Calculated properties

We ran r2SCAN+rVV10 on polar orthorhombic (Pca21) ZrO2 with Ba on 3.12% of the cation sites and compensating vacancies on 1.56% of the O sites ((111) film at +3% biaxial strain, one quasi-random Zr31BaO63 cell, uniform polarization reversal with oxygen crossing the cation planes, through Pbcm) (remark: this method missed its lab check; real films switch at far lower fields) and found that its intrinsic coercive field for forward switching, from the steepest slope of the energy path is 15.2 MV/cm and its Ec,int from the path's maximum slope, backward direction is 13.7 MV/cm. We ran DFT-LDA on polar orthorhombic (Pca21) Hf0.5Zr0.5O2 with Sb on 6.25% of the cation sites and compensating vacancies on 1.56% of the O sites (stress-free, one Hf15Zr15Sb2O63 SQS, homogeneous ferroelectric reversal along the tetragonal-mediated path) (remark: the same calculation in r2SCAN+rVV10 missed its lab check; the tetragonal structure is distorted; real films switch at far lower fields) and found that its intrinsic coercive field for forward switching, from the steepest slope of the energy path is 17.4 MV/cm and its Ec,int from the path's maximum slope, backward direction is 6.5 MV/cm. We ran r2SCAN meta-GGA on polar orthorhombic (Pca21) ZrO2 with C on 3.12% of the cation sites (stress-free, one quasi-random Zr31CO64 cell, uniform polarization reversal with oxygen crossing the cation planes, through Pbcm) (remark: the same calculation in r2SCAN+rVV10 missed its lab check; real films switch at far lower fields) and found that its intrinsic coercive field for forward switching, from the steepest slope of the energy path is 22.9 MV/cm and its Ec,int from the path's maximum slope, backward direction is 31.2 MV/cm. When polar orthorhombic (Pca21) ZrO2 with Gd on 6.25% of the cation sites and compensating vacancies on 1.56% of the O sites ((001) film, -3% biaxial strain, Zr30Gd2O63 SQS cell, homogeneous polarization switching via the tetragonal phase) is calculated with DFT (PBEsol) (remark: the same calculation in r2SCAN+rVV10 missed its lab check; real films switch at far lower fields), the intrinsic coercive field for forward switching, from the steepest slope of the energy path is 9.5 MV/cm and the Ec,int from the path's maximum slope, backward direction is 6.7 MV/cm. When polar orthorhombic (Pca21) ZrO2 with Ca on 3.12% of the cation sites and compensating vacancies on 1.56% of the O sites (Zr31CaO63 SQS (one configuration), (111) film strained biaxially by +2%, collective polarization reversal with role reversal of polar and spacer layers) is calculated with DFT (PBEsol) (remark: the same calculation in r2SCAN+rVV10 missed its lab check; real films switch at far lower fields), the intrinsic coercive field for forward switching, from the steepest slope of the energy path is 5.8 MV/cm and the Ec,int from the path's maximum slope, backward direction is 5.0 MV/cm. We ran DFT (PBEsol) on Y-doped wurtzite AlN (25% of cations replaced), dopants in full columns along [0001] (unstressed, Al36Y12N48 simulation cell, collective (uniform) polarization switching through a layered hexagonal intermediate structure) (remark: the same calculation in r2SCAN+rVV10 missed its lab check; real films switch at far lower fields) and found that its intrinsic coercive field for forward switching, from the steepest slope of the energy path is 27.3 MV/cm and its Ec,int from the path's maximum slope, backward direction is 27.3 MV/cm. When wurtzite-type AlN with ytterbium substituted on 33.3% of the cation sites (σ = 0, Al32Yb16N48 SQS (one configuration), homogeneous P reversal, wurtzite → h-BN-like → inverted wurtzite) is calculated with r2SCAN+rVV10 (remark: this method missed its lab check; real films switch at far lower fields), the intrinsic coercive field for forward switching, from the steepest slope of the energy path is 20.3 MV/cm and the Ec,int from the path's maximum slope, backward direction is 20.4 MV/cm. We ran r2SCAN+rVV10 on Ge-doped wurtzite GaN with Ge on 12.5% of cation sites and charge-compensating vacancies on 4.17% of cation sites (σ = 0, Ga40Ge6N48 SQS (one configuration), homogeneous P reversal, wurtzite → h-BN-like → inverted wurtzite) (remark: this method missed its lab check; real films switch at far lower fields) and found that its intrinsic coercive field for forward switching, from the steepest slope of the energy path is 37.8 MV/cm and its Ec,int from the path's maximum slope, backward direction is 36.5 MV/cm. When wurtzite AlN with Sc on 27.1% of the cation sites ((0001) film at -1% biaxial strain, one quasi-random Al35Sc13N48 cell, uniform polarization reversal through the layered hexagonal structure) is calculated with DFT (PBEsol) (remark: the same calculation in r2SCAN+rVV10 missed its lab check; real films switch at far lower fields), the intrinsic coercive field for forward switching, from the steepest slope of the energy path is 27.5 MV/cm and the Ec,int from the path's maximum slope, backward direction is 27.3 MV/cm. We ran r2SCAN meta-GGA on polar orthorhombic (Pca21) HfO2 with Mg on 6.25% of the cation sites and compensating vacancies on 3.12% of the O sites (at zero stress, one Hf30Mg2O62 SQS realization, spatially uniform switching, roles of polar and spacer layers exchanged) (remark: the same calculation in r2SCAN+rVV10 missed its lab check; another path to the same state is lower; real films switch at far lower fields) and found that its intrinsic coercive field for forward switching, from the steepest slope of the energy path is 16.3 MV/cm and its Ec,int from the path's maximum slope, backward direction is 13.2 MV/cm. We ran DFT (PBEsol) on wurtzite-type GaN with boron substituted on 25% of the cation sites (σ = 0, Ga36B12N48 SQS (one configuration), homogeneous P reversal, wurtzite → h-BN-like → inverted wurtzite) (remark: the same calculation in r2SCAN+rVV10 missed its lab check; real films switch at far lower fields) and found that its intrinsic coercive field for forward switching, from the steepest slope of the energy path is 30.3 MV/cm and its Ec,int from the path's maximum slope, backward direction is 32.9 MV/cm. We ran r2SCAN meta-GGA on Y/Nb co-substituted Pca2₁ HfO2 (Y on 3.12% of cation sites, Nb on 3.12% of cation sites) (at zero stress, one Hf30YNbO64 SQS realization, spatially uniform switching, roles of polar and spacer layers exchanged) (remark: the same calculation in r2SCAN+rVV10 missed its lab check; another path to the same state is lower; real films switch at far lower fields) and found that its intrinsic coercive field for forward switching, from the steepest slope of the energy path is 17.8 MV/cm and its Ec,int from the path's maximum slope, backward direction is 15.8 MV/cm. We ran r2SCAN meta-GGA on La/Ta co-substituted Pca2₁ Hf0.5Zr0.5O2 (La on 3.12% of cation sites, Ta on 3.12% of cation sites) (stress-free, one Hf15Zr15LaTaO64 SQS, homogeneous ferroelectric reversal, oxygen shifting across the cation planes via the Pbcm phase) (remark: the same calculation in r2SCAN+rVV10 missed its lab check; real films switch at far lower fields) and found that its intrinsic coercive field for forward switching, from the steepest slope of the energy path is 16.7 MV/cm and its Ec,int from the path's maximum slope, backward direction is 17.2 MV/cm. When polar orthorhombic (Pca21) Hf0.5Zr0.5O2 with Sc on 6.25% of the cation sites and compensating vacancies on 1.56% of the O sites (-3% biaxially strained (111) film, disorder represented by a single Hf15Zr15Sc2O63 SQS, concerted polarization flip via Pbcm as the oxygens pass between cations from one side of their plane to the other) is calculated with r2SCAN meta-GGA (remark: the same calculation in r2SCAN+rVV10 missed its lab check; real films switch at far lower fields), the intrinsic coercive field for forward switching, from the steepest slope of the energy path is 17.4 MV/cm and the Ec,int from the path's maximum slope, backward direction is 16.3 MV/cm. When polar orthorhombic (Pca21) Hf0.5Zr0.5O2 with Fe on 6.25% of the cation sites and compensating vacancies on 1.56% of the O sites (stress-free, one quasi-random Hf15Zr15Fe2O63 cell, uniform polarization reversal with oxygen crossing the cation planes, through Pbcm) is calculated with r2SCAN+rVV10 (remark: this method missed its lab check; real films switch at far lower fields), the intrinsic coercive field for forward switching, from the steepest slope of the energy path is 14.2 MV/cm and the Ec,int from the path's maximum slope, backward direction is 14.2 MV/cm. We ran r2SCAN meta-GGA on polar orthorhombic (Pca21) Hf0.5Zr0.5O2 with Ti on 18.8% of the cation sites (stress-free, one Hf13Zr13Ti6O64 SQS, homogeneous ferroelectric reversal, oxygen shifting across the cation planes via the Pbcm phase) (remark: the same calculation in r2SCAN+rVV10 missed its lab check; real films switch at far lower fields) and found that its intrinsic coercive field for forward switching, from the steepest slope of the energy path is 12.9 MV/cm and its Ec,int from the path's maximum slope, backward direction is 13.4 MV/cm. We ran DFT (PBEsol) on Hf-doped wurtzite GaN with Hf on 18.8% of cation sites and charge-compensating vacancies on 6.25% of cation sites (σ = 0, Ga36Hf9N48 SQS (one configuration), homogeneous P reversal, wurtzite → h-BN-like → inverted wurtzite) (remark: the same calculation in r2SCAN+rVV10 missed its lab check; real films switch at far lower fields) and found that its intrinsic coercive field for forward switching, from the steepest slope of the energy path is 24.2 MV/cm and its Ec,int from the path's maximum slope, backward direction is 26.1 MV/cm. When polar orthorhombic (Pca21) HfO2 ((111) film at -2% biaxial strain, uniform polarization reversal with oxygen crossing the cation planes, through Pbcm) is calculated with DFT-LDA (remark: the same calculation in r2SCAN+rVV10 missed its lab check; real films switch at far lower fields), the intrinsic coercive field for forward switching, from the steepest slope of the energy path is 17.2 MV/cm and the Ec,int from the path's maximum slope, backward direction is 17.1 MV/cm. We ran r2SCAN+rVV10 on polar orthorhombic Hf0.5Zr0.5O2 with both Ge substitution (3.12% of cation sites) and uncompensated O-site vacancies (3.12% of O sites) (at zero stress, one Zr16Hf15GeO62 SQS realization, spatially uniform switching, roles of polar and spacer layers exchanged) (remark: this method missed its lab check; another path to the same state is lower; real films switch at far lower fields) and found that its intrinsic coercive field for forward switching, from the steepest slope of the energy path is 15.9 MV/cm and its Ec,int from the path's maximum slope, backward direction is 15.9 MV/cm. When polar orthorhombic (Pca21) ZrO2 with Co on 3.12% of the cation sites and compensating vacancies on 1.56% of the O sites (at zero stress, one Zr31CoO63 SQS realization, spatially uniform switching, roles of polar and spacer layers exchanged) is calculated with DFT (PBEsol) (remark: the same calculation in r2SCAN+rVV10 missed its lab check; real films switch at far lower fields), the intrinsic coercive field for forward switching, from the steepest slope of the energy path is 8.9 MV/cm and the Ec,int from the path's maximum slope, backward direction is 6.7 MV/cm. We ran DFT-LDA on polar orthorhombic (Pca21) Hf0.5Zr0.5O2 with La on 6.25% of the cation sites and compensating vacancies on 1.56% of the O sites ((001) film, 0% biaxial strain, Hf15Zr15La2O63 SQS cell, homogeneous polarization switching via the tetragonal phase) (remark: the same calculation in r2SCAN+rVV10 missed its lab check; the tetragonal structure is distorted; real films switch at far lower fields) and found that its intrinsic coercive field for forward switching, from the steepest slope of the energy path is 9.7 MV/cm and its Ec,int from the path's maximum slope, backward direction is 7.7 MV/cm. When polar orthorhombic (Pca21) ZrO2 with Mn on 6.25% of the cation sites and compensating vacancies on 3.12% of the O sites (stress-free, one Zr30Mn2O62 SQS, homogeneous ferroelectric reversal, oxygen shifting across the cation planes via the Pbcm phase) is calculated with r2SCAN meta-GGA (remark: the same calculation in r2SCAN+rVV10 missed its lab check; real films switch at far lower fields), the intrinsic coercive field for forward switching, from the steepest slope of the energy path is 14.6 MV/cm and the Ec,int from the path's maximum slope, backward direction is 14.6 MV/cm. When polar orthorhombic (Pca21) HfO2 with Al on 6.25% of the cation sites and compensating vacancies on 1.56% of the O sites ((001) film, -3% biaxial strain, Hf30Al2O63 SQS cell, homogeneous polarization switching via the tetragonal phase) is calculated with DFT-LDA (remark: the same calculation in r2SCAN+rVV10 missed its lab check; real films switch at far lower fields), the intrinsic coercive field for forward switching, from the steepest slope of the energy path is 13.8 MV/cm and the Ec,int from the path's maximum slope, backward direction is 12.9 MV/cm. When wurtzite GaN with B on 4.17% of the cation sites ((0001) film at 0% biaxial strain, one quasi-random Ga46B2N48 cell, uniform polarization reversal through the layered hexagonal structure) is calculated with r2SCAN meta-GGA (remark: the same calculation in r2SCAN+rVV10 missed its lab check; real films switch at far lower fields), the intrinsic coercive field for forward switching, from the steepest slope of the energy path is 41.5 MV/cm and the Ec,int from the path's maximum slope, backward direction is 41.5 MV/cm. When wurtzite-type AlN with scandium substituted on 16.7% of the cation sites (film orientation (0001), biaxial strain 0%, one Al40Sc8N48 SQS, switching path: uniform, via layered hexagonal) is calculated with r2SCAN meta-GGA (remark: the same calculation in r2SCAN+rVV10 missed its lab check; real films switch at far lower fields), the intrinsic coercive field for forward switching, from the steepest slope of the energy path is 30.9 MV/cm and the Ec,int from the path's maximum slope, backward direction is 31.0 MV/cm. We ran r2SCAN+rVV10 on Gd/Ta co-substituted Pca2₁ Hf0.5Zr0.5O2 (Gd on 12.5% of cation sites, Ta on 12.5% of cation sites) (stress-free, one Hf12Zr12Gd4Ta4O64 SQS, homogeneous ferroelectric reversal along the tetragonal-mediated path) (remark: this method missed its lab check; real films switch at far lower fields) and found that its intrinsic coercive field for forward switching, from the steepest slope of the energy path is 9.1 MV/cm and its Ec,int from the path's maximum slope, backward direction is 10.4 MV/cm. We ran DFT-LDA on wurtzite ZnO with Sr on 33.3% of the cation sites (stress-free, one quasi-random Zn32Sr16O48 cell, uniform polarization reversal through the layered hexagonal structure) (remark: the same calculation in r2SCAN+rVV10 missed its lab check; real films switch at far lower fields) and found that its intrinsic coercive field for forward switching, from the steepest slope of the energy path is 19.0 MV/cm and its Ec,int from the path's maximum slope, backward direction is 21.1 MV/cm. When polar orthorhombic (Pca21) ZrO2 with Mg on 6.25% of the cation sites and compensating vacancies on 3.12% of the O sites (stress-free, one quasi-random Zr30Mg2O62 cell, uniform polarization reversal with the polar and spacer layers swapping roles) is calculated with DFT (PBEsol) (remark: the same calculation in r2SCAN+rVV10 missed its lab check; real films switch at far lower fields), the intrinsic coercive field for forward switching, from the steepest slope of the energy path is 6.8 MV/cm and the Ec,int from the path's maximum slope, backward direction is 3.2 MV/cm. When polar orthorhombic (Pca21) Hf0.5Zr0.5O2 with Dy on 6.25% of the cation sites and compensating vacancies on 1.56% of the O sites (stress-free, one quasi-random Hf15Zr15Dy2O63 cell, uniform polarization reversal with the polar and spacer layers swapping roles) is calculated with DFT (PBEsol) (remark: the same calculation in r2SCAN+rVV10 missed its lab check; real films switch at far lower fields), the intrinsic coercive field for forward switching, from the steepest slope of the energy path is 10.1 MV/cm and the Ec,int from the path's maximum slope, backward direction is 8.2 MV/cm. When polar orthorhombic (Pca21) Hf0.5Zr0.5O2 with Gd on 6.25% of the cation sites and compensating vacancies on 1.56% of the O sites ((111) film at -3% biaxial strain, one quasi-random Hf15Zr15Gd2O63 cell, uniform polarization reversal with the polar and spacer layers swapping roles) is calculated with r2SCAN meta-GGA (remark: the same calculation in r2SCAN+rVV10 missed its lab check; real films switch at far lower fields), the intrinsic coercive field for forward switching, from the steepest slope of the energy path is 8.7 MV/cm and the Ec,int from the path's maximum slope, backward direction is 4.5 MV/cm. We ran DFT (PBEsol) on wurtzite-type GaN with scandium substituted on 8.33% of the cation sites (σ = 0, Ga44Sc4N48 SQS (one configuration), homogeneous P reversal, wurtzite → h-BN-like → inverted wurtzite) (remark: the same calculation in r2SCAN+rVV10 missed its lab check; real films switch at far lower fields) and found that its intrinsic coercive field for forward switching, from the steepest slope of the energy path is 34.2 MV/cm and its Ec,int from the path's maximum slope, backward direction is 34.5 MV/cm. We ran DFT-LDA on polar orthorhombic (Pca21) ZrO2 with Ti on 6.25% of the cation sites (Zr30Ti2O64 SQS (one configuration), (001) film strained biaxially by +2%, collective polarization reversal with role reversal of polar and spacer layers) (remark: the same calculation in r2SCAN+rVV10 missed its lab check; probably an upper bound; real films switch at far lower fields) and found that its intrinsic coercive field for forward switching, from the steepest slope of the energy path is 33.8 MV/cm and its Ec,int from the path's maximum slope, backward direction is 26.5 MV/cm.